Relaxed structures from a DFT study of interstitial N at the Si core of the Lomer edge dislocation in SiC (F-43m)

They can include metastable forms and reference structures, such as a clean host or a free molecule. Learned potentials proposed many of the starting structures, and made any amorphous part.

The defect in the dipole's cell (C280NSi280, net moment 1 μB), relaxed in r2SCAN:
561
Lattice="15.3561 -15.482 -1.5404 15.3562 15.482 1.5401 0 0 12.3218" pbc="T T T"
Si 15.287 -13.82 0
C 13.895 -12.652 0
C 16.918 -12.722 0
Si 15.735 -9.394 0
Si 18.806 -9.434 0
Si 12.73 -9.316 0
Si 9.725 -9.204 0
C 14.268 -8.261 0
C 17.3 -8.299 0
C 20.411 -8.34 0
C 8.185 -8.19 0.001
C 11.265 -8.203 0
Si 6.651 -5.152 0.002
Si 9.726 -5.155 0.001
Si 12.738 -5.073 0
Si 15.738 -4.995 -0.001
Si 18.823 -4.949 0
Si 21.967 -4.882 0
Si 25.12 -4.884 0
C 8.189 -4.167 0.002
C 11.202 -4.059 0
C 5.182 -4.046 0.003
C 14.178 -3.917 -0.002
C 17.223 -3.866 -0.001
C 20.344 -3.794 0
C 26.746 -3.796 0
C 23.545 -3.697 0
Si 7.057 -1.002 0.002
Si 9.366 -1.032 -0.005
Si 4.165 -0.674 -0.001
Si 12.271 -0.727 -0.021
Si 1.113 -0.584 0
Si 15.284 -0.597 -0.001
Si 18.372 -0.521 0
Si 28.725 -0.518 0
Si 21.558 -0.367 0
Si 25.535 -0.366 0
C 15.052 -14.909 1.541
Si 14.06 -11.563 1.54
Si 17.096 -11.629 1.54
C 15.646 -10.484 1.541
C 18.726 -10.546 1.544
C 12.668 -10.371 1.541
Si 8.186 -7.177 1.541
Si 11.269 -7.182 1.541
Si 14.284 -7.195 1.541
Si 17.32 -7.191 1.542
Si 20.425 -7.197 1.543
Si 23.539 -7.21 1.541
C 6.641 -6.169 1.541
C 9.733 -6.171 1.541
C 12.777 -6.117 1.541
C 15.788 -6.084 1.541
C 18.864 -6.073 1.542
C 21.986 -6.038 1.541
Si 8.193 -3.158 1.541
Si 5.261 -2.996 1.541
Si 11.136 -3.015 1.54
Si 14.066 -2.839 1.541
Si 17.112 -2.766 1.541
Si 20.265 -2.67 1.541
Si 26.829 -2.67 1.54
Si 23.546 -2.54 1.541
C 6.785 -2.02 1.541
C 9.616 -2.041 1.541
C 3.925 -1.754 1.541
C 12.485 -1.785 1.54
C 15.49 -1.684 1.541
C 18.575 -1.618 1.54
C 28.522 -1.615 1.54
C 21.779 -1.484 1.54
C 25.314 -1.483 1.54
Si 10.436 1.263 1.54
Si 6.059 1.481 1.54
N 8.753 1.524 1.54
Si 2.985 1.605 1.541
Si 13.406 1.573 1.54
Si 16.449 1.654 1.54
Si 19.452 1.756 1.54
Si 27.637 1.758 1.54
Si 22.257 2.085 1.54
Si 24.83 2.085 1.54
C 7.788 2.498 1.541
C 11.7 2.622 1.54
C 4.645 2.676 1.541
C 14.809 2.75 1.54
C 17.834 2.829 1.54
C 20.707 3.05 1.54
C 26.379 3.05 1.54
C 23.543 3.323 1.54
Si 9.742 5.938 1.541
Si 6.589 5.971 1.541
Si 12.904 6.033 1.54
Si 15.987 6.085 1.54
Si 18.996 6.166 1.541
Si 22.002 6.278 1.541
C 8.176 7.107 1.54
C 11.293 7.119 1.54
C 14.417 7.173 1.54
C 17.456 7.22 1.541
C 20.461 7.279 1.541
Si 19 10.419 1.542
Si 12.908 10.529 1.54
Si 15.999 10.493 1.541
C 14.513 11.619 1.54
C 17.565 11.578 1.54
Si 15.302 -13.822 3.08
C 13.907 -12.652 3.081
C 16.954 -12.723 3.081
Si 15.738 -9.394 3.082
Si 18.811 -9.435 3.085
Si 12.731 -9.316 3.081
Si 9.726 -9.204 3.081
C 14.27 -8.262 3.082
C 17.304 -8.3 3.083
C 20.416 -8.342 3.087
C 8.186 -8.19 3.081
C 11.266 -8.204 3.081
Si 6.651 -5.152 3.08
Si 9.726 -5.155 3.08
Si 12.739 -5.072 3.081
Si 15.739 -4.994 3.082
Si 18.823 -4.949 3.082
Si 21.968 -4.882 3.082
Si 25.121 -4.885 3.081
C 8.189 -4.167 3.079
C 11.202 -4.059 3.081
C 5.182 -4.046 3.078
C 14.178 -3.917 3.084
C 17.223 -3.865 3.082
C 20.345 -3.794 3.081
C 26.746 -3.796 3.081
C 23.545 -3.697 3.081
Si 7.057 -1.002 3.079
Si 9.366 -1.032 3.086
Si 4.165 -0.674 3.082
Si 12.271 -0.727 3.102
Si 1.113 -0.584 3.081
Si 15.284 -0.597 3.082
Si 18.372 -0.521 3.081
Si 28.725 -0.518 3.081
Si 21.558 -0.367 3.081
Si 25.535 -0.366 3.081
C 10.627 0.289 3.119
C 5.867 0.387 3.076
C 2.777 0.514 3.081
C 13.631 0.49 3.083
C 16.692 0.567 3.081
C 19.775 0.67 3.081
C 27.319 0.671 3.081
C 22.728 1.068 3.081
C 24.362 1.068 3.081
Si 8.093 3.657 3.109
Si 11.484 3.733 3.074
Si 4.85 3.772 3.084
Si 14.622 3.843 3.079
Si 17.666 3.917 3.08
Si 20.612 4.101 3.081
Si 26.472 4.102 3.081
Si 23.542 4.289 3.081
C 6.535 4.823 3.089
C 9.762 4.759 3.067
C 12.973 4.913 3.079
C 16.073 4.992 3.081
C 19.057 5.11 3.081
C 22.014 5.272 3.081
C 25.07 5.272 3.081
Si 11.293 8.271 3.08
Si 14.406 8.286 3.081
Si 17.446 8.289 3.081
Si 20.46 8.301 3.081
C 9.74 9.44 3.081
C 12.861 9.401 3.08
C 15.942 9.399 3.081
C 18.955 9.37 3.081
Si 14.63 12.721 3.081
Si 17.688 12.663 3.081
C 16.259 13.81 3.081
C 15.06 -14.907 4.621
Si 14.067 -11.563 4.621
Si 17.114 -11.631 4.621
C 18.75 -10.557 4.621
C 15.657 -10.488 4.621
C 12.673 -10.372 4.621
Si 8.186 -7.177 4.621
Si 11.269 -7.183 4.621
Si 14.285 -7.195 4.622
Si 17.322 -7.192 4.623
Si 20.428 -7.199 4.625
Si 23.542 -7.213 4.622
C 6.641 -6.169 4.62
C 9.733 -6.171 4.621
C 12.777 -6.118 4.621
C 15.789 -6.085 4.623
C 18.865 -6.074 4.623
C 21.988 -6.039 4.622
Si 8.19 -3.163 4.619
Si 5.256 -3.003 4.619
Si 11.135 -3.023 4.625
Si 14.063 -2.84 4.629
Si 17.108 -2.764 4.622
Si 20.264 -2.67 4.622
Si 26.829 -2.67 4.621
Si 23.546 -2.54 4.621
C 9.617 -2.053 4.625
C 6.775 -2.03 4.614
C 3.924 -1.754 4.621
C 12.48 -1.789 4.637
C 15.484 -1.682 4.623
C 18.571 -1.617 4.622
C 28.523 -1.615 4.621
C 21.778 -1.483 4.621
C 25.315 -1.483 4.621
Si 6.214 1.445 4.613
Si 10.204 1.402 4.604
Si 3.03 1.597 4.62
Si 13.356 1.581 4.617
Si 16.433 1.655 4.62
Si 19.446 1.756 4.621
Si 27.643 1.757 4.621
Si 22.256 2.085 4.621
Si 24.831 2.085 4.621
C 8.151 2.421 4.593
C 11.62 2.646 4.619
C 4.756 2.662 4.62
C 14.778 2.752 4.62
C 17.824 2.828 4.621
C 20.704 3.049 4.621
C 26.383 3.049 4.621
C 23.543 3.322 4.621
Si 9.748 5.933 4.619
Si 6.595 5.964 4.632
Si 12.905 6.032 4.619
Si 15.987 6.085 4.621
Si 18.996 6.165 4.621
Si 22.002 6.278 4.621
C 8.181 7.104 4.62
C 11.295 7.117 4.618
C 14.417 7.173 4.62
C 17.456 7.22 4.621
C 20.461 7.279 4.621
Si 19 10.419 4.62
Si 12.908 10.529 4.621
Si 15.999 10.493 4.621
C 14.513 11.619 4.621
C 17.565 11.578 4.621
Si 15.307 -13.821 6.161
C 13.911 -12.652 6.161
C 16.961 -12.724 6.161
Si 15.742 -9.396 6.161
Si 18.821 -9.441 6.161
Si 12.733 -9.317 6.161
Si 9.726 -9.204 6.161
C 20.427 -8.352 6.161
C 14.273 -8.264 6.161
C 17.31 -8.304 6.161
C 8.186 -8.191 6.161
C 11.267 -8.205 6.161
Si 6.649 -5.154 6.161
Si 9.724 -5.157 6.161
Si 12.738 -5.075 6.163
Si 15.738 -4.995 6.164
Si 18.822 -4.948 6.162
Si 21.968 -4.882 6.161
Si 25.121 -4.885 6.161
C 8.186 -4.168 6.16
C 11.201 -4.063 6.164
C 5.179 -4.049 6.16
C 14.175 -3.918 6.166
C 17.221 -3.864 6.162
C 20.344 -3.794 6.161
C 26.746 -3.796 6.161
C 23.545 -3.697 6.161
Si 7.041 -1.028 6.158
Si 9.344 -1.042 6.159
Si 4.173 -0.673 6.16
Si 12.215 -0.692 6.162
Si 1.119 -0.584 6.161
Si 15.263 -0.592 6.161
Si 18.364 -0.52 6.161
Si 28.728 -0.518 6.161
Si 21.555 -0.367 6.161
Si 25.536 -0.366 6.161
C 5.893 0.385 6.158
C 10.492 0.369 6.163
C 2.791 0.516 6.161
C 13.59 0.505 6.162
C 16.674 0.571 6.161
C 19.767 0.671 6.161
C 27.322 0.671 6.161
C 22.726 1.068 6.161
C 24.362 1.068 6.161
Si 8.18 3.572 6.155
Si 4.895 3.764 6.162
Si 11.474 3.753 6.16
Si 14.615 3.845 6.161
Si 17.662 3.917 6.161
Si 20.611 4.101 6.161
Si 26.475 4.101 6.161
Si 23.543 4.288 6.161
C 6.586 4.785 6.16
C 9.778 4.771 6.158
C 12.974 4.915 6.16
C 16.071 4.991 6.161
C 19.056 5.109 6.161
C 22.013 5.272 6.161
C 25.071 5.272 6.161
Si 11.294 8.27 6.161
Si 14.406 8.286 6.161
Si 17.446 8.29 6.161
Si 20.46 8.301 6.161
C 9.742 9.439 6.161
C 12.862 9.4 6.161
C 15.942 9.399 6.161
C 18.955 9.37 6.16
Si 14.63 12.721 6.162
Si 17.687 12.662 6.162
C 16.26 13.81 6.162
C 15.06 -14.907 7.701
Si 14.067 -11.563 7.701
Si 17.114 -11.631 7.701
C 18.75 -10.558 7.701
C 15.657 -10.488 7.701
C 12.672 -10.372 7.701
Si 8.185 -7.178 7.701
Si 11.269 -7.184 7.701
Si 14.286 -7.197 7.701
Si 17.323 -7.193 7.7
Si 20.429 -7.199 7.698
Si 23.542 -7.213 7.701
C 6.64 -6.169 7.701
C 9.731 -6.172 7.701
C 12.778 -6.121 7.701
C 15.79 -6.087 7.7
C 18.865 -6.074 7.699
C 21.988 -6.039 7.701
Si 8.187 -3.167 7.701
Si 5.253 -3.007 7.702
Si 11.127 -3.02 7.701
Si 14.05 -2.831 7.701
Si 17.103 -2.763 7.701
Si 20.261 -2.669 7.701
Si 26.829 -2.67 7.701
Si 23.546 -2.54 7.701
C 6.773 -2.036 7.701
C 9.609 -2.047 7.701
C 3.927 -1.753 7.702
C 12.455 -1.768 7.701
C 15.473 -1.677 7.701
C 18.566 -1.615 7.701
C 28.524 -1.614 7.701
C 21.776 -1.483 7.701
C 25.315 -1.483 7.701
Si 6.227 1.438 7.701
Si 10.15 1.427 7.702
Si 3.039 1.599 7.702
Si 13.337 1.589 7.701
Si 16.425 1.657 7.701
Si 19.443 1.757 7.701
Si 27.645 1.758 7.701
Si 22.255 2.085 7.701
Si 24.832 2.085 7.701
C 8.18 2.406 7.702
C 11.602 2.649 7.701
C 4.771 2.658 7.701
C 14.769 2.752 7.701
C 17.82 2.828 7.701
C 20.702 3.049 7.701
C 26.384 3.049 7.701
C 23.543 3.322 7.701
Si 6.615 5.944 7.701
Si 9.752 5.936 7.702
Si 12.906 6.033 7.701
Si 15.987 6.084 7.701
Si 18.996 6.165 7.701
Si 22.002 6.278 7.701
C 8.186 7.103 7.702
C 11.298 7.119 7.702
C 14.418 7.174 7.701
C 17.456 7.22 7.701
C 20.461 7.279 7.701
Si 18.998 10.417 7.701
Si 12.908 10.528 7.702
Si 15.998 10.493 7.702
C 14.512 11.618 7.702
C 17.564 11.577 7.702
Si 15.302 -13.822 9.242
C 13.907 -12.652 9.242
C 16.954 -12.723 9.242
Si 15.738 -9.395 9.241
Si 18.811 -9.435 9.238
Si 12.731 -9.317 9.241
Si 9.725 -9.204 9.242
C 14.27 -8.263 9.241
C 17.304 -8.301 9.239
C 20.416 -8.342 9.236
C 8.185 -8.19 9.242
C 11.266 -8.204 9.242
Si 6.649 -5.154 9.242
Si 9.724 -5.157 9.241
Si 12.738 -5.075 9.239
Si 15.738 -4.995 9.238
Si 18.822 -4.949 9.24
Si 21.967 -4.882 9.241
Si 25.12 -4.885 9.241
C 8.186 -4.169 9.243
C 11.201 -4.063 9.239
C 5.179 -4.049 9.243
C 14.175 -3.919 9.236
C 17.221 -3.865 9.24
C 20.343 -3.794 9.241
C 26.746 -3.796 9.241
C 23.545 -3.697 9.241
Si 7.041 -1.028 9.245
Si 9.344 -1.042 9.244
Si 4.173 -0.673 9.243
Si 12.215 -0.693 9.24
Si 1.119 -0.584 9.242
Si 15.263 -0.592 9.242
Si 18.364 -0.52 9.242
Si 28.728 -0.518 9.241
Si 21.555 -0.367 9.242
Si 25.536 -0.366 9.241
C 5.893 0.385 9.245
C 10.492 0.369 9.24
C 2.791 0.516 9.242
C 13.59 0.505 9.241
C 16.674 0.571 9.241
C 19.767 0.671 9.241
C 27.322 0.672 9.241
C 22.726 1.068 9.241
C 24.362 1.068 9.242
Si 8.18 3.572 9.248
Si 4.895 3.764 9.241
Si 11.474 3.753 9.243
Si 14.615 3.846 9.242
Si 17.662 3.917 9.242
Si 20.611 4.101 9.242
Si 26.475 4.101 9.241
Si 23.542 4.289 9.242
C 6.586 4.785 9.242
C 9.778 4.771 9.245
C 12.975 4.915 9.242
C 16.071 4.991 9.242
C 19.056 5.11 9.241
C 22.013 5.272 9.241
C 25.071 5.272 9.241
Si 11.294 8.269 9.242
Si 14.406 8.286 9.242
Si 17.446 8.289 9.242
Si 20.459 8.301 9.241
C 9.742 9.439 9.242
C 12.861 9.4 9.242
C 15.942 9.399 9.242
C 18.954 9.37 9.241
Si 14.631 12.721 9.242
Si 17.689 12.663 9.242
C 16.262 13.811 9.242
C 15.052 -14.909 10.782
Si 14.06 -11.563 10.782
Si 17.096 -11.63 10.782
C 15.646 -10.485 10.781
C 18.726 -10.546 10.779
C 12.668 -10.371 10.782
Si 8.186 -7.177 10.782
Si 11.269 -7.183 10.782
Si 14.284 -7.195 10.781
Si 17.32 -7.191 10.78
Si 20.425 -7.197 10.779
Si 23.539 -7.21 10.781
C 6.64 -6.169 10.783
C 9.732 -6.171 10.782
C 12.776 -6.118 10.781
C 15.787 -6.085 10.78
C 18.863 -6.073 10.78
C 21.986 -6.038 10.781
Si 8.19 -3.163 10.784
Si 5.256 -3.003 10.784
Si 11.135 -3.023 10.778
Si 14.063 -2.841 10.774
Si 17.109 -2.765 10.78
Si 20.263 -2.67 10.781
Si 26.829 -2.67 10.782
Si 23.546 -2.54 10.781
C 9.617 -2.053 10.778
C 6.775 -2.03 10.789
C 3.924 -1.754 10.782
C 12.481 -1.79 10.766
C 15.484 -1.682 10.779
C 18.571 -1.617 10.781
C 28.523 -1.615 10.781
C 21.778 -1.483 10.781
C 25.314 -1.483 10.782
Si 6.214 1.445 10.79
Si 10.204 1.402 10.799
Si 3.03 1.597 10.783
Si 13.356 1.581 10.785
Si 16.433 1.655 10.783
Si 19.446 1.756 10.782
Si 27.643 1.757 10.782
Si 22.256 2.085 10.782
Si 24.831 2.085 10.782
C 8.151 2.421 10.81
C 11.62 2.646 10.784
C 4.756 2.662 10.783
C 14.778 2.752 10.782
C 17.824 2.829 10.782
C 20.704 3.049 10.782
C 26.383 3.049 10.782
C 23.543 3.323 10.782
Si 9.748 5.933 10.784
Si 6.595 5.964 10.771
Si 12.905 6.032 10.784
Si 15.987 6.085 10.782
Si 18.996 6.166 10.782
Si 22.002 6.278 10.782
C 8.181 7.104 10.783
C 11.295 7.117 10.785
C 14.417 7.173 10.782
C 17.456 7.22 10.782
C 20.461 7.279 10.782
Si 18.998 10.417 10.782
Si 12.908 10.529 10.782
Si 15.998 10.493 10.782
C 14.513 11.619 10.782
C 17.564 11.577 10.782
C 10.627 0.289 12.284
C 5.867 0.387 12.326
C 2.777 0.514 12.322
C 13.631 0.49 12.319
C 16.692 0.567 12.322
C 19.775 0.67 12.322
C 27.319 0.671 12.322
C 22.728 1.068 12.322
C 24.362 1.068 12.322
Si 8.093 3.657 12.294
Si 11.484 3.733 12.328
Si 4.85 3.771 12.319
Si 14.622 3.843 12.323
Si 17.666 3.917 12.322
Si 20.612 4.101 12.322
Si 26.472 4.102 12.322
Si 23.542 4.289 12.322
C 6.536 4.823 12.314
C 9.762 4.758 12.336
C 12.973 4.913 12.324
C 16.073 4.993 12.322
C 19.057 5.11 12.322
C 22.013 5.272 12.322
C 25.07 5.272 12.322
Si 11.293 8.271 12.323
Si 14.406 8.286 12.322
Si 17.446 8.29 12.322
Si 20.46 8.301 12.323
C 9.74 9.44 12.322
C 12.861 9.401 12.322
C 15.942 9.399 12.322
C 18.955 9.37 12.323
Si 14.631 12.721 12.322
Si 17.687 12.662 12.322
C 16.26 13.81 12.322
